{"compound": "Bi1 Br1 Cd1 S2", "space_group": "C2/m, no. 12", "method": "DFT (PBE)", "formation energy [eV atom⁻¹]": -0.6}
{"compound": "Ni2 Sb3 Te1", "space_group": "R-3, no. 148", "method": "DFT (r2SCAN)", "formation energy [eV atom⁻¹]": -0.1}
{"compound": "C6H4O4S2", "space_group": "P1", "method": "r2SCAN+D4", "formation energy [eV atom⁻¹]": -0.5}
{"compound": "ReIrGa6", "space_group": "Pmn21", "method": "DFT (r2SCAN)", "formation energy [eV atom⁻¹]": -0.3}
{"compound": "delafossite AgLuO2", "method": "DFT (PBE)", "formation energy [eV atom⁻¹]": -2.2}
{"compound": "Ag1 Cu1 N2 Ti6", "space_group": "Pmmn, no. 59", "method": "DFT (r2SCAN)", "formation energy [eV atom⁻¹]": -0.9}
{"compound": "Br2 H3 N1 Se2", "space_group": "P-1, no. 2", "method": "r2SCAN+D4", "formation energy [eV atom⁻¹]": -0.2}
{"compound": "Ni3 Sb4 Ti3", "space_group": "I-43d, no. 220", "method": "r2SCAN+rVV10", "formation energy [eV atom⁻¹]": -0.4}
{"compound": "Ag2 O4 Sr1", "space_group": "I41/a, no. 88", "method": "DFT (r2SCAN)", "formation energy [eV atom⁻¹]": -1.1}
{"compound": "B4 La2 Ni5", "space_group": "C2/m, no. 12", "method": "DFT (r2SCAN)", "formation energy [eV atom⁻¹]": -0.5}
{"compound": "Br1 Cd1 Cl1", "space_group": "R3m, no. 160", "method": "DFT (PBE)", "formation energy [eV atom⁻¹]": -1.0}
{"compound": "Ba2 O4 V1", "space_group": "I4/mmm, no. 139", "method": "r2SCAN+U", "formation energy [eV atom⁻¹]": -2.9}
{"compound": "Fe1 K2 Na1 O2", "space_group": "P4/nmm, no. 129", "method": "DFT (r2SCAN)", "formation energy [eV atom⁻¹]": -1.2}
{"compound": "ordered Cs0.5Na1.5Se", "space_group": "R-3m, no. 166", "method": "DFT (r2SCAN)", "formation energy [eV atom⁻¹]": -1.2}
{"compound": "Be1 H4 Mg1", "space_group": "I-4, no. 82", "method": "DFT (r2SCAN)", "formation energy [eV atom⁻¹]": -0.1}
{"compound": "Li6 O8 W1 Zr1", "space_group": "P2, no. 3", "method": "DFT (r2SCAN)", "formation energy [eV atom⁻¹]": -2.6}
{"compound": "B2 Be1 Mn2", "space_group": "Cmmm, no. 65", "method": "DFT (r2SCAN)", "formation energy [eV atom⁻¹]": -0.3}
{"compound": "Hg1 O2 Tl2", "space_group": "P-3m1, no. 164", "method": "r2SCAN+rVV10", "formation energy [eV atom⁻¹]": -0.6}
{"compound": "FeB2", "space_group": "P6/mmm", "method": "DFT (r2SCAN)", "formation energy [eV atom⁻¹]": 0.1}
{"compound": "C6 Cd2 Fe1 N6", "space_group": "P-31m, no. 162", "method": "DFT (r2SCAN)", "formation energy [eV atom⁻¹]": 0.1}
{"compound": "Pt3 W1", "space_group": "I4/mmm, no. 139", "method": "DFT (r2SCAN)", "formation energy [eV atom⁻¹]": -0.2}
{"compound": "rubidium hexafluorotantalate", "space_group": "P312, no. 149", "method": "DFT (PBE)", "formation energy [eV atom⁻¹]": -3.3}
{"compound": "F6 K2 Mo1 Na1", "space_group": "Fm-3m, no. 225", "method": "r2SCAN+U", "formation energy [eV atom⁻¹]": -3.0}
{"compound": "Ca2 Mn3 Nb2 O12", "space_group": "R3, no. 146", "method": "DFT (r2SCAN)", "formation energy [eV atom⁻¹]": -2.7}